DFT results

1. intermetallic Ti₂NbAu in #123: r2SCAN DOS at the Fermi level (SOC included) 0.99 per eV per atom
2. intermetallic HfNbMo₆ in #38: r2SCAN DOS at the Fermi level (SOC included) 0.54 per eV per atom